Calculated properties

| Compound | System | Method | Remark | Result |
|---|---|---|---|---|
| the aqueous cleavage of the Sn-O bond of Sn(OH)-OSnOH (a cluster model of SnO) by HCl | 3 further explicit waters, etchant at 1 mol/L, its parts already together, a path on which the metal first binds the new group | ωB97M-V/C-PCM//B3LYP-D4 | this method missed its lab check; rough, as its top isn't a saddle; the metal has fewer neighbors than in many solids, so may react far more easily than its film; the metal may hold too few waters; ωB97M-V's barriers on metals are below measured ones; forms with a further bridge, which can be much lower, were left out | activation free energy at 25 °C (largest rise from the reactants or any earlier minimum) 15.3 kJ/mol; decadic logarithm of the Eyring–Polanyi rate per bond in s⁻¹ at 25 °C with the pre-formed etchant complex at 1 mol dm⁻³ 10.1 |
| Si(SiH₃)₃-Cl + OH⁻ (Si-Cl cleavage in water, cluster model of halogen-etched Si) | 1 extra explicit H2O, 1 M etchant, direct path, no adduct | DLPNO-CCSD(T)/CBS//B3LYP-D4 plus ωB97M-V/SMD solvation | this method missed its lab check; rough, as its top isn't a saddle; with so few waters the barrier may be far off | activation free energy at 25 °C (largest rise from the reactants or any earlier minimum) 32.9 kJ/mol; log10 of the reaction rate per bond in 1/s from the Eyring equation at 25 °C with 1 M etchant 7.0 |
| scission of the Si-N bond of Si(NH₂)(OH)₂-NH₂ (a Si3N4 model cluster) by H₂F₃⁻ in aqueous solution | microsolvated by 3 extra waters, 1 mol/L etchant, associative route | DLPNO-CCSD(T)/CBS//B3LYP-D4 plus ωB97M-V/SMD solvation | this method missed its lab check; ωB97M-V's Si-N barriers are far below those from measured etch rates | activation free energy at 25 °C (largest rise from the reactants or any earlier minimum) 36.6 kJ/mol; log10 of the reaction rate per bond in 1/s from the Eyring equation at 25 °C with 1 M etchant 6.4 |
| cleavage of Si-O in Si(OH)₃-OC₂H₅ (cluster model for deposited SiO₂) by HF, in water | 3 additional explicit water molecules, 1 M etchant, associative pathway, not the lowest path found | DLPNO-CCSD(T)/CBS//B3LYP-D4 plus ωB97M-V/SMD solvation | this method missed its lab check | activation free energy at 25 °C (largest rise from the reactants or any earlier minimum) 73.8 kJ/mol |